Formula  Space group  System  Method  Remark  Result
overall reaction W(CO)6 (g) → W (s) + 6 CO (g)  -  -  rev-vdW-DF2  this method missed its lab check, putting depositions too far uphill  reaction energy without zero-point or thermal corrections 4.96 eV; reaction Gibbs energy at 200 °C with all gaseous species at partial pressures of 1 bar 1.20 eV; reaction Gibbs energy at 300 °C with all gaseous species at partial pressures of 1 bar 0.48 eV; reaction Gibbs energy at 400 °C with all gaseous species at partial pressures of 1 bar -0.22 eV
p-OSG (SiCOH) with 2 CH3 per 3 Si (cell composition Si27C18O45H54)  -  one CO molecule, diffusion bottleneck in a single cell, its center 2.93 Å from the closest atom of the guest-free glass, closest contact d(C–H) = 2.85 Å  r²SCAN+rVV10  not checked against measurements; the glass is a bond-switching model; what the saddle joins is unconfirmed; a lower path may be missing; the top is approximate, as no saddle converged  overall permeation barrier along the optimal minimum-energy path (MEP) through the glass, referenced to the isolated gas species -0.13 eV; diffusion barrier (highest point on the lowest-barrier path through the glass, relative to the lowest-energy site) 0.11 eV; ΔE_ZPE for the barrier to permeation 0.01 eV
a-InGaZnO4 cooled at a rate of 270 × 10¹² K/s  -  O atom (of a hydroxyl; neighbours Zn at 2.15 Å (which has 3 O), In at 2.18 Å (6 O), In at 2.37 Å (5 O); H at 0.977 Å; 0.98 Å from the defect) at interstitial H (charge -1; as a hydroxyl; nearest metals Ga at 2.4 Å, In at 2.5 Å, Zn at 2.5 Å, In at 2.8 Å and In at 2.8 Å)  HSE06 ΔSCF on r²SCAN geometries  a learned potential made the glass; metals trap two of the electrons, and in HSE06 such forms are almost never as stable as charge +1; includes a lasting rearrangement of the glass; without the cell's charged background, about 0.2 eV higher per unit of positive charge  O 1s BE shift vs. mean O BE of the defect-free film 0.98 eV
Si* on hcp Ru(10-10), one adsorbate per cell  -  cleaved so that the top layer lies 0.78 Å above the next layer, surface cell of 92 Å²  r2SCAN meta-GGA  -  mean Ru–Si bond distance across the interface between added atoms and substrate 2.44 Å
Ni_2 on clean Ge(100)-p(2×2) with buckled dimers  -  minimum-energy geometry found, adsorbate–surface reaction allowed  HSE06+D3(BJ)//r²SCAN+rVV10  the same calculation in r2SCAN+rVV10 missed its lab check; an atom lies within the surface; it reacts with the surface, and a lower structure may well be missing  binding energy per atom relative to isolated adatoms (positive = bound) 0.49 eV; E_bind per atom, free-atom reference (positive = stable) 3.23 eV
Ga-Zn-O in the amorphous phase (Ga:Zn at. ratio 2:1)  -  O atom (neighbours Ga at 1.85 Å (which has 4 O), Ga at 1.90 Å (3 O), Ga at 1.90 Å (4 O); 2.47 Å from the defect) at an O vacancy holding one H (charge +1; as H on metal; the missing O was bonded to 3 Ga; nearest metals Ga at 1.8 Å, Ga at 2.0 Å, Ga at 2.3 Å, Ga at 3.3 Å and Zn at 3.4 Å)  HSE06 ΔSCF on r²SCAN geometries  not checked against measurements; a learned potential made the glass; without the cell's charged background, about 0.2 eV higher per unit of positive charge  O 1s BE shift vs. mean O BE of the defect-free film 1.22 eV
baddeleyite-type hafnium oxide  -  W_Hf, charge +1, spin 1/2, about C1 symmetry, nucleus: Hf with 7 O at 2.03 to 2.23 Å, 3.92 Å from the atom with the most spin  r²SCAN on HSE06 geometries  -  atomic spin population (Voronoi partitioning) 0.006 electrons
rutile-phase TiO2  -  Imma phase under +1% (110) epitaxial strain  r²SCAN+rVV10  not checked against measurements; its symmetry isn't settled  average bond length dav of Ti 1.958 Å; min. Ti bond length 1.887 Å; effective coordination number (ECoN) of Ti 5.9; maximum Ti displacement from the ideal position 0.12 Å; maximum O displacement from the ideal position 0.01 Å
NH3 adsorbed on GaAs(100)-(2×2), ending in As-S pairs  -  undissociated, 0.78 molecules/nm²  rev-vdW-DF2//r²SCAN+rVV10  not checked against measurements  electronic adsorption energy ΔE_ads, exothermic negative -0.47 eV
a-SiO2 (4.1 OH/nm²)  -  Mo(CO)6 adsorbed on a full inhibitor layer of benzotriazole (bound by benzotriazole + OH* → C6H4N3* + H2O; 2.1 per nm²), less one molecule per cell,, 1.45 nm² of surface per supercell  HSE06-D3(BJ)//r²SCAN+rVV10  not checked against measurements; one patch of a glass that a learned potential made; the reference layer relaxed to a lower form; the slab has a lower form  energy change on adsorption of the intact molecule (negative if bound) -0.66 eV
SiO2 on Si(001) (model 4)  -  Si dangling bond (backed by three Si, a centre of the Pb family) near the interface, 1.3 Å into the Si from interface 1  TASK  one site in one model; shallow levels aren't counted  q(EF = E_VBM), Si 0.00 e; stable charge state with the Fermi level at the conduction band minimum of Si -1 e
cobalt disilicide  Fm-3m  fluorite, sheared on the (001) plane in the [100] direction, all other stresses relaxed to zero  DFT (PBEsol)  -  shear force per unit deformed area at 1.4% shear strain 1.34 GPa; shear force per unit deformed area at 3.5% shear strain 3.19 GPa; shear force per unit deformed area at 7% shear strain 5.48 GPa